Calculations on an O interstitial in ZnSe (zinc(II) selenide) with r²SCAN yield a distance from the O atom to its nearest neighbour, Se (charge 0) of 1.80 Å.